First-principles data

MgLuF5 (C2/c) / r²SCAN / magnetization M 0.0 Bohr magnetons per atom
Pt2MgCa2 (Immm) / r²SCAN / magnetization M 0.0 Bohr magnetons per atom
AuAg2I3 (C2) / r²SCAN / magnetization M 0.0 Bohr magnetons per atom
AlMo2TiC2 (P63/mmc) / r²SCAN / magnetization M 0.0 Bohr magnetons per atom
PbHfB2O6 (R-3) / r²SCAN / magnetization M 0.0 Bohr magnetons per atom
BeYbSi (P63/mmc) / r²SCAN / magnetization M 0.0 Bohr magnetons per atom
MgGaO4B (Pnma) / r²SCAN / magnetization M 0.0 Bohr magnetons per atom
Ni2LaP2 (I4/mmm) / r²SCAN+rVV10 / magnetization M 0.0 Bohr magnetons per atom
BaPtS6 (R-3) / r²SCAN / magnetization M 0.0 Bohr magnetons per atom
NaMg(HCO2)3 (P213) / r²SCAN / magnetization M 0.0 Bohr magnetons per atom
Hg2Ti2O9P2 (I4/m) / r²SCAN+rVV10 / magnetization M 0.0 Bohr magnetons per atom
LiTcO4 (Fd-3m) / PBEsol / magnetization M 0.0 Bohr magnetons per atom